compound & space group & system & theory & remark & result \\
\hline
amorphous In-Zn oxide (In:Zn = 1:1) & - & O atom (bonded to 3 In and 1 Zn; to 3 In without the defect; 3.56 Å from the defect) at an O vacancy (charge +2; the missing O was bonded to 4 In; nearest metals In at 1.7 Å, In at 2.5 Å, In at 2.7 Å, In at 2.7 Å and Zn at 3.5 Å) & HSE06 on r2SCAN geometries & such values missed their lab check; a learned potential made the glass; the structure isn't a minimum in HSE06 & quadrupole coupling C_Q of ¹⁷O 2.55 MHz \\
alpha-Al2O3 & R-3c & Ga on Al's site next to Ga on Al's site, charge -1, spin 1/2, about C1 symmetry, nucleus: Ga with 6 O at 1.86 to 2.12 Å, part of the defect, 2.85 Å from the atom with the most spin & r2SCAN on HSE06 geometries & this charge is never the stable one & quadrupole coupling eQVzz/h of ⁶⁹Ga 9.69 MHz; net spin on the atom (in its Voronoi cell) 0.002 electrons \\
an N dangling bond (backed by two Si) with added F near the interface of Si3N4 on the polar faces of Al0.25Ga0.75N & - & 1.8 Å into the amorphous Si3N4 from interface 2, the N face, (000-1), of Al0.25Ga0.75N against Si3N4 & HISS & one site in one model; shallow levels aren't counted; a lower structure may be missing; the passivant doesn't stay bonded at the defect; the defect moves or rebonds away from this site; a nearby site is lower; a lower state of another sort isn't counted; the carrier is trapped on other atoms nearby & stable charge with the Fermi level at the VBM of Al0.25Ga0.75N 1 e; stable charge with the Fermi level at the CBM of Al0.25Ga0.75N -2 e \\
amorphous Ga-Zn oxide (Ga:Zn = 2:1) & - & Ga atom (neighbours O at 1.90, 1.98, 2.00 and 2.04 Å; H at 1.57 Å; nearest metal Ga at 2.89 Å; 1.57 Å from the defect) at interstitial H (charge -1; as H on metal; nearest metals Ga at 1.6 Å, Ga at 2.5 Å, Ga at 2.9 Å, Ga at 3.0 Å and Ga at 3.2 Å) & r2SCAN ΔSCF & not checked against measurements; a learned potential made the glass; usually not the lowest form at this charge; without the cell's charged background, about 0.2 eV higher per unit of positive charge & core-level Ga 2p binding-energy shift (relative to its element's mean in the defect-free film) -0.24 eV \\